We ran DFT (r2SCAN) on a (010) slab of BaScAuS3 (P2_1/m, monoclinic) (9.8-Å-thick slab) and found that its calculated direct gap E_g,dir is 1.484 eV.

We ran HISS on the (10-10) surface of LiYCu2P2 (P-3m1) (3.4 Å film) (remark: doubtful) and found that its calculated direct gap E_g,dir is 0.741 eV.

We ran rVV10 on an ultrathin sheet of ScSe2 (P-1, triclinic) (layer count 1) and found that its calculated direct gap E_g,dir is 1.796 eV.

We ran r2SCAN+rVV10 on a (010) slab of Mg3SSe2 (Cc, monoclinic) (18.6-Å-thick slab) and found that its calculated direct gap E_g,dir is 3.446 eV.

We ran BLYP on MgH2OCl2 (Pnma, orthorhombic) and found that its calculated direct gap E_g,dir is 5.619 eV.

We ran HSE12 on the (100) surface of Cs2PtHgBr6 (I4/mmm) (7.8 Å film) and found that its calculated direct gap E_g,dir is 3.134 eV.

When HfTiS2Se2 (C2/m, monoclinic) is calculated with DFT (r2SCAN), the calculated direct gap E_g,dir is 0.181 eV.

We ran vdW-DF3-opt1 on a sheet of Ga4SeS3 (C2/m) (2 layers) and found that its calculated direct gap E_g,dir is 1.802 eV.